Computed values

CoPt3Cu3 (R3m, #160) by MACE-MPA-0 (machine-learned potential) -> atomic volume 13.7 Å3/atom